When a freestanding sheet of MoWSe$_3$Te is calculated with r2SCAN (remark: doubtful), the conduction band minimum below the vacuum level is 3.58 eV.